First-principles data

orthorhombic dinickel silicide (space group No. 62), randomly distributed Si vacancies, concentration 36% on the silicon sublattice, 12.0 per 100 sites overall by DFT (PBEsol) (remark: the lattice partly rebuilt itself on relaxing; not fully relaxed) -> typical distance from Si to the nearest Si 3.01 Å, typical distance from Si to the nearest Ni 2.23 Å, typical distance from Ni to the nearest Ni 2.39 Å
hexagonal palladium silicide (space group No. 189), randomly distributed Si vacancies, concentration 17% on the silicon sublattice, 5.8 per 100 sites overall by DFT (PBEsol) (remark: many defects may have changed form on relaxing; a cell changed shape, which a film might not allow) -> typical distance from Si to the nearest Si 3.52 Å, typical distance from Si to the nearest Pd 2.38 Å, typical distance from Pd to the nearest Pd 2.75 Å